{"formula": "Sc2MnCo3", "sg": "No. 65", "case": "constrained to the Sc2MnRh3 lattice", "xc": "DFT-r2SCAN", "magnetic moment [μB per atom]": 0.88}